Computed values

HfF₄(100) facet, reaction Hf(acnac)2* + F* + Hacnac(g) → Hf(acnac)3* + HF(g) (acnac = 4-iminopent-2-en-2-olate) at a top Hf atom (originally bonded to 6 F), lateral cell area of 1.52 nm² | RPBE//r2SCAN+rVV10 (remark: not checked against measurements; a state may be metastable) | ΔE_rxn for the ligand-uptake step 2.42 eV